Q: What does MACE-MPA-0 (machine-learned potential) give for ordered Hg0.5Mg0.5CO3 (R-3, #148) (remark: without LO-TO splitting)?
A: The highest Γ-point phonon frequency is 1356 cm^-1.

Q: What does PBE+U give for NaSbOSe (R3m, #160)?
A: The calculated energy band gap is 1.32 eV.